pristine AlN(10-10), etch step *Al + *NH2 + HBr(g) → *Al-Br + NH3(g) (HBr turning NH2 into NH3; once the site has reacted with 2 HBr), 0.93 nm² surface cell by r²SCAN+rVV10 → final-state length of the newly formed Al–Br bond 2.48 Å